* Bi2 F1 O9 Rb2 Sr4 (P1), close dopant pair: DFT (r2SCAN) shortest F···F pair distance d_min 3.169 Å
* Hf9Zr3N5F (P1), far pair: DFT (r2SCAN) shortest F···F pair distance d_min 6.114 Å